DFT results

With DFT (r2SCAN), we obtain for monoclinic Pd2GeSb (P21/m) a shear modulus G of 26 GPa and an E-modulus of 73 GPa.
Calculations on hexagonal La2IrSi3 (P6/mmm) with r2SCAN+rVV10 yield a shear modulus G of 65 GPa and an E-modulus of 163 GPa.
Calculations on monoclinic vanadium antimonate (P21/c) with r2SCAN+rVV10 yield a shear modulus G of 18 GPa and an E-modulus of 44 GPa.
Calculations on CdBe4Te5 (I-4m2) with DFT (r2SCAN) yield a shear modulus G of 32 GPa and an E-modulus of 81 GPa.
With r2SCAN+U+rVV10, we obtain for monoclinic CuFe3(PO4)4 (Pm) a shear modulus G of 56 GPa and an E-modulus of 130 GPa.
With DFT (r2SCAN), we obtain for rhombohedral Na2BiSbO6 (R3) a shear modulus G of 36 GPa and an E-modulus of 93 GPa.
Calculations on cubic ZrMnZn4 (F-43m) with DFT (r2SCAN) yield a shear modulus G of 62 GPa and an E-modulus of 153 GPa.
Calculations on monoclinic ThCN (C2/m) with DFT (r2SCAN) yield a shear modulus G of 37 GPa and an E-modulus of 99 GPa.
Calculations on orthorhombic Ni3Ta7O20 (Cmmm) with DFT (r2SCAN) yield a shear modulus G of 95 GPa and an E-modulus of 248 GPa.
With DFT (r2SCAN), we obtain for tetragonal Er2Mg11Si (P4/nmm) a shear modulus G of 21 GPa and an E-modulus of 56 GPa.
Calculations on orthorhombic NiRu2Al3 (Cmmm) with DFT (r2SCAN) yield a shear modulus G of 127 GPa and an E-modulus of 317 GPa.
Calculations on Fe6BAs2 (P-62m) with DFT (r2SCAN) yield a shear modulus G of 50 GPa and an E-modulus of 135 GPa.
With r2SCAN+rVV10, we obtain for tetragonal Zn3In3As4Te2 (P-4m2) a shear modulus G of 21 GPa and an E-modulus of 56 GPa.
With r2SCAN+rVV10, we obtain for Mg2Hg7Se2S7 (Imm2) a shear modulus G of 14 GPa and an E-modulus of 39 GPa.
With r2SCAN+U+rVV10, we obtain for Co5O8 (P-3m1) a shear modulus G of 60 GPa and an E-modulus of 153 GPa.
Calculations on orthorhombic NaSn2As3 (Cmc21) with r2SCAN+rVV10 yield a shear modulus G of 14 GPa and an E-modulus of 34 GPa.
With DFT (r2SCAN), we obtain for triclinic Hf3Zr5O15 (P1) a shear modulus G of 88 GPa and an E-modulus of 225 GPa.
With DFT (r2SCAN), we obtain for monoclinic ZnBeSe2 (Pm) a shear modulus G of 39 GPa and an E-modulus of 99 GPa.
Calculations on Nd2IrAg (P21/m) with DFT (r2SCAN) yield a shear modulus G of 21 GPa and an E-modulus of 57 GPa.
With DFT (r2SCAN), we obtain for Co8Au (I4/mmm) a shear modulus G of 92 GPa and an E-modulus of 239 GPa.
With DFT (LDA), we obtain for cubic Sc6Cu16Si7 (Fm-3m) a shear modulus G of 81 GPa and an E-modulus of 206 GPa.
Calculations on orthorhombic CsBi2CuSe4 (Cmc21) with r2SCAN+rVV10 yield a shear modulus G of 16 GPa and an E-modulus of 42 GPa.
With r2SCAN+rVV10, we obtain for orthorhombic BeSnAsP (I212121) a shear modulus G of 51 GPa and an E-modulus of 124 GPa.
Calculations on rhombohedral MgPS3F (R-3) with r2SCAN+rVV10 yield a shear modulus G of 15 GPa and an E-modulus of 37 GPa.